Computed values

When Pca2₁ ZrO2 with Y on 12.5% and Nb on 12.5% of the cation sites (zero pressure, single Zr24Y4Nb4O64 SQS realization, uniform (no nucleation or domain walls) switching via Pbcm with through-plane O displacement past the cations) is calculated with HSE06 on r²SCAN+rVV10 geometries, the calculated E_gap (at the transition state) is 4.57 eV.
We ran PBEsol ΔSCF on r²SCAN+rVV10 geometries on an O atom (in C4H8O; bonded to C, and to Si of the surface) of reacted butanal (turned into C5H11O (with CH3 from the slab, on Si)) on CH3-terminated amorphous SiO2 (4.1 Si-CH3 nm⁻²) (areal coverage of 0.69 per square nanometer) (remark: its lab check passed, but had no case like this; one small patch, and a learned potential made the glass; other products may be lower) and found that its binding energy Eb of the oxygen 1s level with respect to the vacuum level of the surface without adsorbates (calibrated to one measured line) is 536.80 eV and its ΔBE(O 1s) vs. the substrate peak is -0.51 eV.
When B in place of one N atom 2.4 Å below the N-terminated ε-TaN(10-11) surface is calculated with RPBE on rescaled rev-vdW-DF2 geometries (remark: the same calculation in rev-vdW-DF2 missed its lab check on pure metals), the substitution energy (B taken from gaseous BH3 minus 3/2 H2, N returned to gaseous NH3 minus 3/2 H2) is 0.18 eV and the segregation energy relative to the equivalent site 4.8 Å below the surface (negative if this site is favored) is -0.37 eV.
When a wurtzite-type AlN(0001) capacitor with V-terminated VN(111) electrodes at zero bias (single-domain film of 8 cation layers, sharp interfaces, rocksalt VN electrodes strained to the film lattice) is calculated with HSE06 band edges on the r²SCAN+rVV10 line-up (remark: this method missed its lab check; the electrode is strained by up to 5.6%; an electrode reconstructed), the Φn (P pointing away from the interface) is 1.72 eV, the n-type SBH (polarization into the interface) is 3.08 eV, the Φp (P pointing away from the interface) is 3.99 eV and the hole Schottky barrier height with polarization pointing toward the interface is 2.63 eV.